We ran HSE06-D3(BJ)//r²SCAN+rVV10 on the etch step (*NH)2(*O)SiF + HF(g) → (*NH)2SiF2 + *OH (HF breaking the Si-O back bond, with a neighbouring group of the surface as the proton's relay) on a-Si2N2O (1.7 NH2 nm⁻², 3.4 OH nm⁻², 3.4 NH nm⁻²) (cleaving the 1.64 Å bond of the Si initially bound to F, O, N and N at 1.59, 1.64, 1.69 and 1.71 Å, respectively, 1.18 nm² slab cell) (remark: r2SCAN+rVV10 missed its lab check on barriers; its edge-sharing tetrahedra may be unusually reactive; one patch of a glass that a learned potential made; one site of one small amorphous model; the surface is metastable, as it has a lower form) and found that its ΔE‡ relative to the adsorbed reactants is 1.92 eV, its saddle-point energy relative to the separated-reactant asymptote is 1.01 eV, its back-reaction barrier is 1.62 eV and its overall activation energy (maximum energy increase from any state to any subsequent state) is 1.92 eV.
We ran RPBE//r²SCAN+rVV10 on the etch step H(g) → H (on the site's neighbour Ge), with the surface's Ge-Ge parted (the first reaction of H• near the Ge-Ge back bond of (*Ge)2(*GeBr)GeBr) on Ge(100)-(2×1), with one Br on each dimer atom (1.28 nm² cell) (remark: r2SCAN+rVV10 missed its lab check on barriers; a lower path may exist; another bond may react more easily; semilocal DFT tends to lower or remove radicals' barriers; the saddle may be that of another motion) and found that its ΔE‡ relative to the adsorbed reactants is 0.13 eV, its saddle-point energy relative to the separated-reactant asymptote is 0.21 eV, its back-reaction barrier is 1.12 eV and its overall activation energy (maximum energy increase from any state to any subsequent state) is 0.21 eV.
When the reaction O-Al(OiPr)2* + H2O → O-Al(OH)(OiPr)* + iPrOH (co-reactant's ligand exchange; following O-H* + Al(OiPr)3 → O-Al(OiPr)2* + iPrOH; the grafted Al is bonded to one O and one OH of the surface) on α-cristobalite SiO2(101) with 4.9 single silanols per nm² (1.63 nm² cell) is calculated with RPBE//r²SCAN+rVV10 (remark: r2SCAN+rVV10 missed its lab check on barriers), the barrier height ΔE‡ referenced to the adsorbed reactant state is 0.23 eV, the saddle-point energy relative to the reactant asymptote is -0.37 eV and the reverse barrier height measured from the adsorbed product state is 0.17 eV.
When the reaction Si-H* + Cu(dmap)2 → Si-Cu(dmap)* + Hdmap (ligand exchange on a hydrogen-ended surface; dmap = 1-dimethylamino-2-propoxo) on Si(100)-(2×1):H, one H per surface dimer atom (periodic surface cell, 1.18 nm²) is calculated with rev-vdW-DF2//r²SCAN+rVV10 (remark: not checked against measurements; a lower path may exist; crowded by its periodic images; the saddle may be that of another motion), the forward reaction barrier from the adsorbed state is 0.54 eV, the ΔETS with reactants at infinite separation as reference is -0.12 eV and the reverse reaction barrier relative to the adsorbed product state is 0.58 eV.